{"compound": "YW4O12 (yttrium tungsten oxide)", "space_group": "I4/mmm, no. 139", "method": "r2SCAN+SOC", "electronic density of states near the Fermi level (within about 0.4 eV) [states/eV per atom]": 0.216}
{"compound": "intermetallic La2Au3GaAl4", "space_group": "C222, no. 21", "system": "Y substitutional on La, 1 in 6", "method": "r2SCAN+SOC", "electronic density of states near the Fermi level (within about 0.4 eV) [states/eV per atom]": 0.404}
{"compound": "intermetallic VMoNi14", "space_group": "Imm2, no. 44", "method": "HSE03", "electronic density of states near the Fermi level (within about 0.4 eV) [states/eV per atom]": 0.804}
{"compound": "Hf2IrNi3Si4 (hafnium iridium nickel silicide)", "space_group": "P-4m2, no. 115", "method": "HSEsol", "electronic density of states near the Fermi level (within about 0.4 eV) [states/eV per atom]": 0.225}
{"compound": "Rh3In3Ga", "space_group": "R-3m", "system": "Ag substituting for In, 8.33% Ag", "method": "GGA-PBEsol", "electronic density of states near the Fermi level (within about 0.4 eV) [states/eV per atom]": 0.479}
{"compound": "intermetallic Ru3Pt", "space_group": "P63/mmc, no. 194", "system": "Mn substitutional on Ru, 8.33% Mn", "method": "GGA-PBEsol", "electronic density of states near the Fermi level (within about 0.4 eV) [states/eV per atom]": 1.051, "spin polarization near the Fermi level [%]": 9.50, "net spin magnetic moment per cell [μB]": 2.243, "largest on-site spin moment [μB]": 2.652}
{"compound": "AuNiSb (gold nickel antimonide)", "space_group": "F-43m, no. 216", "method": "HSE", "electronic density of states near the Fermi level (within about 0.4 eV) [states/eV per atom]": 0.412}
{"compound": "Al2NP", "space_group": "P-4m2, no. 115", "method": "LDA", "electronic density of states near the Fermi level (within about 0.4 eV) [states/eV per atom]": 0.149}
{"compound": "Ba2InReO6 (barium indium rhenium oxide)", "space_group": "Fm-3m, no. 225", "system": "Hg substitutional on In, 1 in 4", "method": "HSE", "remark": "doubtful", "electronic density of states near the Fermi level (within about 0.4 eV) [states/eV per atom]": 0.005, "net spin magnetic moment per cell [μB]": 7, "largest on-site spin moment [μB]": 1.103}
{"compound": "Hf2TiNi4Si4", "space_group": "Immm", "system": "neutral Ni vacancy, 33-atom cell", "method": "HSE", "electronic density of states near the Fermi level (within about 0.4 eV) [states/eV per atom]": 0.260}
{"compound": "intermetallic BaNi2Cu3", "space_group": "Cmcm, no. 63", "method": "BEEF-vdW", "electronic density of states near the Fermi level (within about 0.4 eV) [states/eV per atom]": 0.735}
{"compound": "intermetallic La4AgZn2Al", "space_group": "R-3m, no. 166", "system": "Ga substitutional on Al, 1 in 4", "method": "r2SCAN+D3(BJ)-ATM+SOC", "electronic density of states near the Fermi level (within about 0.4 eV) [states/eV per atom]": 0.902}
{"compound": "intermetallic LaAuCu4", "space_group": "F-43m, no. 216", "system": "Pt substitutional on Au, 1 in 4", "method": "HSE", "electronic density of states near the Fermi level (within about 0.4 eV) [states/eV per atom]": 0.407}
{"compound": "Mo3ReS4Se4", "space_group": "Imm2, no. 44", "system": "W substitutional on Mo (next to 4 S and 2 Se), 1 in 6", "method": "HSE12", "remark": "doubtful: the average over energy may be far from the value at the Fermi level itself, and can even change the other way", "electronic density of states near the Fermi level (within about 0.4 eV) [states/eV per atom]": 0.162}
{"compound": "La4BiAsSe2", "space_group": "P2/m, no. 10", "system": "Pb substitutional on Bi, 16.7% Pb", "method": "r²SCAN", "electronic density of states near the Fermi level (within about 0.4 eV) [states/eV per atom]": 0.418}
{"compound": "intermetallic Sc4Pt3Ga", "space_group": "R-3m, no. 166", "system": "neutral Sc-site vacancy (8-fold site), 32-atom cell", "method": "MGGAC", "electronic density of states near the Fermi level (within about 0.4 eV) [states/eV per atom]": 0.579}
{"compound": "BaCu3O4", "space_group": "Cmmm", "system": "Bi substituting for Cu (site 1 of 2), 8.33% Bi", "method": "GGA-PBEsol", "electronic density of states near the Fermi level (within about 0.4 eV) [states/eV per atom]": 0.351, "spin polarization near the Fermi level [%]": -1.39, "net spin magnetic moment per cell [μB]": 1.473, "largest on-site spin moment [μB]": 0.180}
{"compound": "intermetallic W4IrCuAl10", "space_group": "P4/mmm, no. 123", "method": "r²SCAN", "electronic density of states near the Fermi level (within about 0.4 eV) [states/eV per atom]": 0.313}
{"compound": "NiPd2Cd4", "space_group": "I4/mmm", "method": "GGA-PBEsol", "electronic density of states near the Fermi level (within about 0.4 eV) [states/eV per atom]": 0.384}
{"compound": "Ti2Cr2CN3", "space_group": "R-3m, no. 166", "system": "neutral C on the N site (next to 6 Ti), 32-atom cell", "method": "r²SCAN", "electronic density of states near the Fermi level (within about 0.4 eV) [states/eV per atom]": 0.470, "spin polarization near the Fermi level [%]": 40.49, "net spin magnetic moment per cell [μB]": 19.18, "largest on-site spin moment [μB]": 2.358}
{"compound": "Hf5Te4 (hafnium telluride)", "space_group": "I4/m, no. 87", "system": "La substitutional on Hf (13-fold site), 20% La", "method": "HSE", "electronic density of states near the Fermi level (within about 0.4 eV) [states/eV per atom]": 0.607}
{"compound": "Hf2Ta2C3 (hafnium tantalum carbide)", "space_group": "P-1, no. 2", "system": "neutral C interstitial, 35-atom cell", "method": "r²SCAN", "electronic density of states near the Fermi level (within about 0.4 eV) [states/eV per atom]": 0.255}
{"compound": "L10 VIr", "space_group": "P4/mmm", "system": "Au substituting for V, 1 in 16", "method": "r²SCAN", "electronic density of states near the Fermi level (within about 0.4 eV) [states/eV per atom]": 1.002}
{"compound": "CdSnAsSb", "space_group": "Cm, no. 8", "method": "LDA", "electronic density of states near the Fermi level (within about 0.4 eV) [states/eV per atom]": 0.099}
{"compound": "Ba3Cu4P4 (barium copper phosphide)", "space_group": "P-3m1, no. 164", "system": "neutral interstitial B, 33-atom cell", "method": "r2SCAN+SOC", "electronic density of states near the Fermi level (within about 0.4 eV) [states/eV per atom]": 0.280}
{"compound": "In3Ga3P2Sb4", "space_group": "Cm, no. 8", "method": "BEEF-vdW", "electronic density of states near the Fermi level (within about 0.4 eV) [states/eV per atom]": 0.116}
{"compound": "delta-AuSn", "space_group": "P63/mmc", "system": "Pt substituting for Au, 1 in 16", "method": "HSEsol", "electronic density of states near the Fermi level (within about 0.4 eV) [states/eV per atom]": 0.292}
{"compound": "HfTi3Nb2N6 (hafnium titanium niobium nitride)", "space_group": "P4/mmm, no. 123", "system": "Na substitutional on Hf, 1 in 4", "method": "HSE", "electronic density of states near the Fermi level (within about 0.4 eV) [states/eV per atom]": 0.308}
{"compound": "intermetallic Mn2Sn3Pb", "space_group": "Fmm2, no. 42", "method": "GGA-PBEsol", "electronic density of states near the Fermi level (within about 0.4 eV) [states/eV per atom]": 0.655, "spin polarization near the Fermi level [%]": -22.46, "largest on-site spin moment [μB]": 2.402, "mixing enthalpy with respect to I4/mcm MnSn2 and I4/mcm MnPb2 [meV atom⁻¹]": 24.80}
{"compound": "V2Mn3CoSi2", "space_group": "R3m", "system": "Ga substituting for Co, 1 in 4", "method": "r2SCAN+rVV10", "electronic density of states near the Fermi level (within about 0.4 eV) [states/eV per atom]": 0.383}
{"compound": "Zr3Nb5C4N4", "space_group": "P1", "method": "rev-vdW-DF2", "electronic density of states near the Fermi level (within about 0.4 eV) [states/eV per atom]": 0.329}
{"compound": "Mo3Re2S10 (molybdenum rhenium sulfide)", "space_group": "Cm, no. 8", "system": "neutral Re-site vacancy (site 2 of 2), 30-atom cell", "method": "rVV10", "remark": "doubtful: the average over energy may be far from the value at the Fermi level itself, and can even change the other way", "electronic density of states near the Fermi level (within about 0.4 eV) [states/eV per atom]": 0.329}